With r2SCAN-L, we obtain for Ni6 Pt1 W1 (P4/mmm, #123) a density of states within about 0.2 eV of the Fermi level of 0.700 states/eV per atom.